DFT results

formula  case  functional  remark  oxygen-17 quadrupolar coupling C_Q [MHz]
amorphous InGaZnO₄ generated with a cooling rate of 3 K/ps  O atom (bonded to 2 Ga and 1 Zn at 1.88 to 1.97 Å), no defects, quench #2  r2SCAN with semicore states  such values missed their lab check; a learned potential made the glass  4.82